We ran r²SCAN on HSE06 geometries on the Zr(Al)–Ga(Al) pair in wurtzite aluminum nitride [P6₃mc] (charge 0, spin 1/2, about Cs symmetry, nucleus: Al with 4 N at 1.85 to 1.90 Å, 3.21 Å from the atom with the most spin, mean of 2 alike) and found that its site spin magnetisation (Voronoi-cell integration) is 0.007 electrons.

When the V(O)–Ti(Hf) pair in hafnium oxide [Pca2₁] (charge -2, spin 1, on the O site with 4 Hf at a mean 2.18 Å, about C1 symmetry, nucleus: Hf with 6 O at 2.03 to 2.23 Å, 3.72 Å from the atom with the most spin) is calculated with HSE06 (remark: the electron may be partly the host's own), the site spin magnetisation (Voronoi-cell integration) is 0.019 electrons, the p-projected spin magnetization within the atom's PAW sphere is 0.001 electrons and the d-orbital spin population in the atom's PAW sphere is 0.006 electrons.

When Ta(Ga) in zinc-blende gallium phosphide (charge 0, spin 1, about Td symmetry, nucleus: Ga with 4 P at 2.35 to 2.37 Å, 3.89 Å from the atom with the most spin, mean of 12 alike) is calculated with r²SCAN on HSE06 geometries, the site spin magnetisation (Voronoi-cell integration) is 0.024 electrons.

When Al on Si's site next to Sc on Si's site in 4H-SiC [P63mc] (4H polytype, charge -1, spin 1/2, on the hexagonal site of Si and the quasi-cubic site of Si, about Cs symmetry, nucleus: C with 4 Si at 1.87 to 1.91 Å, 2.81 Å from the atom with the most spin, mean of 2 alike) is calculated with r²SCAN on HSE06 geometries, the site spin magnetisation (Voronoi-cell integration) is 0.057 electrons.

We ran DD-PBE0 on HSE06 geometries on Ge on Si's site next to Te on Si's site in diamond cubic Si [Fd-3m] (charge +1, spin 1/2, about C3v symmetry, nucleus: Te with 3 Si at 2.63 to 2.64 Å and 1 Ge at 2.73 Å, part of the defect, 2.73 Å from the atom with the most spin) (remark: probably depends on the cell's size; sensitive to the k-mesh) and found that its site spin magnetisation (Voronoi-cell integration) is 0.019 electrons.

We ran r²SCAN on HSE06 geometries on Mo on Zr's site in monoclinic ZrO2 [P21/c] (charge +1, spin 1/2, about C1 symmetry, nucleus: Zr with 7 O at 2.05 to 2.27 Å, 3.43 Å from the atom with the most spin) and found that its site spin magnetisation (Voronoi-cell integration) is 0.007 electrons.

When Au(Mg) in magnesium oxide [Fm-3m] (charge +2, spin 1/2, about D4h symmetry, nucleus: Au with 6 O at 2.02 to 2.21 Å, part of the defect and with the most spin) is calculated with PBEsol on HSE06 geometries, the site spin magnetisation (Voronoi-cell integration) is 0.364 electrons.

We ran r²SCAN on HSE06 geometries on the Ti(Hf)–La(Zr) pair in ordered Hf₀.₅Zr₀.₅O₂ [Pc] (polar orthorhombic phase, Hf and Zr in alternate (001) planes, charge 0, spin 1/2, about C1 symmetry, nucleus: Hf with 7 O at 2.01 to 2.32 Å, 2.14 Å from the atom with the most spin) (remark: a lower, rearranged state exists) and found that its site spin magnetisation (Voronoi-cell integration) is -0.002 electrons.

We ran PBEsol on HSE06 geometries on the Y(Hf)–P(Si) pair in hafnium silicate [I4₁/amd] (charge +1, spin 1/2, about Cs symmetry, nucleus: Si with 4 O at 1.59 to 1.69 Å, 1.69 Å from the atom with the most spin) and found that its site spin magnetisation (Voronoi-cell integration) is -0.007 electrons.

When interstitial vanadium (V, which isn't a vacancy) in zinc-blende SiGe [F-43m] (an ordered alloy, charge +2, spin 3/2, about Td symmetry, nucleus: Si with 4 Ge at 2.39 to 2.40 Å, 4.62 Å from the atom with the most spin, mean of 12 alike) is calculated with PBEsol on HSE06 geometries, the site spin magnetisation (Voronoi-cell integration) is 0.001 electrons.

When the La(Al)–La(Al) pair in α-alumina [R-3c] (charge -1, spin 1/2, about C1 symmetry, nucleus: La with 9 O at 2.17 to 3.02 Å, part of the defect, 3.29 Å from the atom with the most spin) is calculated with PBEsol on HSE06 geometries, the site spin magnetisation (Voronoi-cell integration) is 0.206 electrons.

We ran r²SCAN on HSE06 geometries on the Mn(Ga)–Cd(Ga) pair in wurtzite gallium nitride (charge -1, spin 2, about Cs symmetry, nucleus: Cd with 4 N at 2.17 to 2.22 Å, part of the defect, 3.1 Å from the atom with the most spin) and found that its site spin magnetisation (Voronoi-cell integration) is 0.002 electrons.

We ran r²SCAN on HSE06 geometries on Al on Si's site next to Ga on Si's site in alpha-quartz SiO2 [P3221] (charge -1, spin 1/2, about C1 symmetry, nucleus: Si with 4 O at 1.58 to 1.62 Å, 3.91 Å from the atom with the most spin) and found that its site spin magnetisation (Voronoi-cell integration) is 0.000 electrons.

We ran PBEsol on HSE06 geometries on C on N's site next to C on N's site in Si2N2O [Cmc21] (charge 0, spin 1, about C1 symmetry, nucleus: Si with 1 O at 1.62 Å, 2 N at 1.72 to 1.73 Å and 1 C at 1.80 Å, 4.15 Å from the atom with the most spin) and found that its site spin magnetisation (Voronoi-cell integration) is 0.016 electrons.

We ran r²SCAN on HSE06 geometries on Cr(Ti) in anatase titanium dioxide (charge +2, spin 1, about Cs symmetry, nucleus: Cr with 6 O at 1.62 to 2.06 Å, part of the defect and with the most spin) (remark: a lower, rearranged state exists; the ground state is unsure) and found that its site spin magnetisation (Voronoi-cell integration) is 1.039 electrons.